Computed values

Crystal, Symmetry, Case, Functional, Ionization potential [eV]
ternary skutterudite Rh2Ge3Se3(01-12) slab, #148, "outermost layer Se, subsurface 2 Ge, from the bulk band edges", HSE06, 4.91
gurimite (Ba3V2O8), -, "(0001)-oriented surface, outermost layer Ba, subsurface 3 O, from the bulk band edges", r²SCAN, 4.74
Cu2CdGeSe3S(010) slab, #8, "outermost layer CuSe, subsurface CuSe, from the bulk band edges", HSE06, 6.15
wurtzite-derived ZnTiN2(010) slab, -, "outermost layer ZnTiN2, subsurface ZnTiN2, pattern: 1 of 2 that end so, from the bulk band edges", HSE06, 5.31
half-Heusler TiNiSn, F-43m, "(100) surface, ending in Ni over TiSn, from the bulk band edges", HSE06, 4.30
Y2MoO6(100) slab, #136, "outermost layer O, subsurface 2 O, from the bulk band edges", HSE06, 8.26
Rb2WS4, Pnma, "(100) surface, ending in RbS2 over S, half a plane of W and Rb, from the bulk band edges", HSE06, 6.22
Ba2Sc2(B2O5)(BO3)2(001) slab, #15, "outermost layer half a layer of Sc2O2, subsurface O, from the bulk band edges", HSE06, 6.15
MgZn2O3(101) slab, #9, "outermost layer MgZn2O3, subsurface MgZn2O3, from the bulk band edges", HSE06, 6.84
Cu3PSe2S2, Pmn21, "(100) surface, ending in S over 2 Cu, from the bulk band edges", r²SCAN, 5.80
Cu2ZnSiSeS3(110) slab, #8, "outermost layer half a layer of Zn, subsurface S, from the bulk band edges", HSE06, 5.88
Hf7ZrO16, I-4m2, "(101) surface, ending in 2 O over 2 O and Hf3Zr, from the bulk band edges", r²SCAN, 7.52